{"formula": "AuAl8", "sg": "I4/mmm, tetragonal", "xc": "MACE-MPA-0 (machine-learned potential)", "cell volume per atom [Å3/atom]": 16}